DFT results

Crystal  Symmetry  System  Method  Result
LiSrZrAu  F-43m  -  r2SCAN  ρ_calc 6.740 g/cm³; average nearest-neighbour interatomic distance 3.129 angstrom; unit-cell parameter a 7.225 angstrom; mean distance between the strontium site and the 8 closest atoms 3.129 angstrom
Fe3GaAl2  P4/mmm  -  PBEsol+SOC  DOS within ~0.2 eV of EF 1.078 states/eV per atom; maximum site-projected spin moment 0.779 μ_B; largest absolute orbital contribution to an atom's magnetic moment 0.043 μ_B
Pb5Se3Te2  C2/m  -  r2SCAN  cell volume per atom 32 Å^3/atom
HfNb5  C2/m  -  PBEsol  elastic-constant Debye temperature TD 228.7 K
KCd2GaSe4  I-4  -  PBEsol  GH 3.10 GPa; VRH Young's modulus 9.06 GPa; stiffness matrix element C11 47.49 GPa; stiffness matrix element C12 36.61 GPa; stiffness matrix element C13 37.75 GPa
tetrafluoroethene (C2F4)  P21/c  2 GPa  HSE06+D3  frequency of the lowest Γ-point optical mode (negative values denote imaginary frequencies) 67.03 cm-1
Al2BAs3  P3m1  3 GPa  WC  cell volume per atom 19 Å^3/atom
CdZn4STe4  I-4  -  HLE16  electron effective mass 0.17 m_e